Calculated properties

crystal, symmetry, case, functional, remark, result
ScZr4N4, I4/m, "P on the N site, 1 in every 16 substituted", DFT-PBEsol, -, density of states within about 0.4 eV of the Fermi level 0.367 states/eV per atom
B2 PdCu, -, "W on the Cu site, 1 in every 16 substituted", DFT (r2SCAN), -, lattice constant a 2.989 Å; mean distance from the doped site to its 8 nearest neighbours 2.579 Å; change in volume per atom 0.924 %
V6Cr5In, Immm, -, DFT-PBEsol, -, volume 12.7 Å³/atom
FePd5 (010), Cmmm, 11.4 Å thick, DFT (r2SCAN), -, density of states within about 0.2 eV of the Fermi level 0.757 states/eV per atom; spin polarisation near the Fermi level -47.44 %; largest spin moment on one atom 3.528 μB
LaPtNiAl, R3m, "Fe on the Al site, 1 in every 8 substituted", DFT-PBEsol, doubtful, net spin moment of the cell 2.643 μB
ordered In0.25Al0.75P, P-4m2, "neutral In on the Al site (site 1 of 4), 32-atom supercell", r²SCAN+D3(BJ)-ATM, -, theoretical widest gap near the Fermi level 1.663 eV; theoretical gap between filled and empty levels 1.663 eV
LiBrF4, I-4, "neutral native Br interstitial, 48-atom supercell", r²SCAN+D4, doubtful, net spin moment of the cell 0.333 μB; largest spin moment on one atom 0.179 μB
TeSe2, -, sheet, DFT-PBEsol, -, ionization potential 5.30 eV
Rb2Li4SbBi, Pmm2, "neutral Li on the Sb site, supercell size: 32 atoms, reference: pure elements", DFT-PBEsol, doubtful, formation energy 3.61 eV
Cs4KCuO2S, P4/mmm, -, DSH, -, theoretical band gap 3.95 eV
LiZrRhSn, F-43m, -, optB88-vdW, -, theoretical smallest direct gap 1.886 eV
ordered InGa0.5Al0.5S3 (110), C2/c, 8.3 Å thick, r²SCAN+rVV10, -, surface energy 0.66 J/m2
Ca3Hf2SnN6, C2/m, -, DFT (r2SCAN), -, bulk modulus 173 GPa
PdCoGe, P-62m, "Fe substituting for Co, 1 in 9", SOGGA, not the ground state, largest spin moment on one atom 2.863 μB
WMo2STe4Se, Cm, -, rev-vdW-DF2, -, energy of mixing from WMo2SSe5 and WMo2STe5 in the Cm structure 6.816 meV/atom
Na2US3 (010), C2/m, 11.9 Å thick, hybrid DFT (HSE06), -, largest spin moment on one atom 1.872 μB
InGaSe3, Cc, -, DFT (r2SCAN), -, hole mass (harmonic mean over directions) 0.388 m_e; shear modulus (Hill average) 16.77 GPa; Young's modulus (Hill average) 42.36 GPa; Poisson's ratio (Hill average) 0.263; longitudinal speed of sound in a polycrystal 3.201 km/s; transverse speed of sound in a polycrystal 1.816 km/s
MnCo2CuN, P2/m, -, DFT (r2SCAN), -, lattice constant a 3.728 Å; lattice constant b 3.728 Å; lattice constant c 3.890 Å
Sr3Sn4Sb, I4/mcm, "K on the Sr site (11-fold site), 1 in every 12 substituted", WC, -, density of states within about 0.4 eV of the Fermi level 0.513 states/eV per atom
InAlTe3 (010), Cc, 19.3 Å thick, r²SCAN+D3(BJ)-ATM, -, ionization potential 5.21 eV
silver(III) fluoride (AgF3), Pnma, "(001) surface plane, 8.4 Å thick", SOGGA, doubtful: it includes the strain energy of another functional's geometry, surface energy 0.39 J/m2
ZrTaS2Te2, P3m1, -, r²SCAN+D3(BJ), -, lattice constant a 3.663 Å; lattice constant c 12.77 Å
Mg3CdSe4, P-43m, -, r²SCAN+D3(BJ)-ATM, -, volume 26.6 Å³/atom
CuAuSn (100), I4/mmm, 4.1 Å thick, DFT-PBEsol, doubtful, density of states within about 0.2 eV of the Fermi level 0.419 states/eV per atom